First-principles data

- amorphous InGaZnO4, O atom (neighbours Zn at 1.98 Å (which has 4 O), In at 2.09 Å (5 O), In at 2.16 Å (5 O), In at 2.16 Å (5 O)), quenched, defect-free, sample ID 1, 1 eV broadening applied, energy calibrant: measured ZnO peak: r2SCAN with half a core hole (remark: not checked against measurements; a learned potential made the glass) O K-edge absorption intensity at the top of peak 1 of 5 (as a cross section) 0.93 Mb, cross section at the 2nd of 5 maxima in the O K-edge NEXAFS 1.00 Mb, O K-edge XANES intensity at the top of peak 3 of 5 (as a cross section) 0.82 Mb, oxygen K-edge X-ray absorption cross section at peak 4 of 5 0.75 Mb, oxygen K-edge X-ray absorption cross section at peak 5 of 5 0.46 Mb
- amorphous In-Ga-Zn-O (In:Ga:Zn = 1:1:2), O atom (neighbours Ga at 1.78 Å (which has 3 O), Zn at 1.96 Å (4 O), Zn at 2.02 Å (4 O); 3.41 Å from the defect) at an O vacancy (charge +2; the missing O was bonded to 1 In, 1 Ga and 2 Zn; nearest metals Zn at 2.4 Å, In at 2.5 Å, Zn at 2.7 Å, Zn at 2.9 Å and Ga at 3.0 Å), broadening = 1 eV, energy calibrated to expt. ZnO peak: r2SCAN with a full core hole (remark: not checked against measurements; a learned potential made the glass; includes a lasting rearrangement of the glass) O K-edge absorption intensity at the top of peak 1 of 3 (as a cross section) 0.87 Mb, cross section at the 2nd of 3 maxima in the O K-edge NEXAFS 0.78 Mb, O K-edge XANES intensity at the top of peak 3 of 3 (as a cross section) 0.76 Mb
- amorphous In-Ga-Zn oxide (In:Ga:Zn = 10:1:1), O atom (neighbours Ga at 1.84 Å (which has 4 O), In at 2.08 Å (5 O), In at 2.13 Å (5 O)), defect-free, quenched sample 1, 1 eV broadening, energy scale calibrated to ZnO's measured peak: r2SCAN with a full core hole (remark: not checked against measurements; a learned potential made the glass) O K-edge absorption intensity at the top of peak 1 of 2 (as a cross section) 1.03 Mb, cross section at the 2nd of 2 maxima in the O K-edge NEXAFS 0.68 Mb